Computed values

1. TeSeO6 (R-3), uniaxial ε_[0001] = +2.4%, ε⊥ = 0: N12-SX theoretical minimum vertical band gap 2.398 eV
2. Ag9Au (P4/mmm): DFT (PBEsol) bulk modulus B0 125 GPa
3. CrHfAs2 (P-3m1): DFT (PBEsol) V/N 18 Å3/atom
4. Fe2PtPd (P4/mmm): DFT (PBEsol) longitudinal wave velocity of the polycrystalline aggregate 5.186 km/s, transverse acoustic velocity vT in polycrystalline form 2.771 km/s, θD from the mean sound velocity 388.9 K
5. CaGaAlSe2S2 (P21): PET-OMat-S (machine-learned potential) transverse acoustic velocity vT in polycrystalline form 1.832 km/s, θD from the mean sound velocity 210.5 K
6. Pt2SiGe (Pmc21): HSE06 hybrid DFT ΔHf -0.7 eV atom⁻¹
7. TiSi2O6 (P-31m): WC V/N 9 Å3/atom
8. Nb2Ru (I4/mmm): DFT-LDA (remark: without LO-TO splitting) highest phonon wavenumber at q = 0 (without LO–TO splitting) 251 cm^-1
9. CaCuGe (P4/nmm): HSE06 hybrid DFT lowest zone-centre optic mode frequency (negative when imaginary) 79.51 cm^-1
10. TiNbP2 (R3m): DFT (PBEsol) θD from the mean sound velocity 538.2 K
11. ErMnIr4 (F-43m), in the ErMnCo4 lattice: BLYP+U net magnetization 0.8 μB per atom
12. LaLu3S4TeSe (P1): HSE06 hybrid DFT mean La–neighbor distance (6 nearest neighbors) 2.909 Å